Simulation summary

Within PBEsol, a (110) slab of monoclinic LaHS2 (P2_1/m, no. 11) (10.1 Å film) is found to have a surface energy of 0.78 J/m2.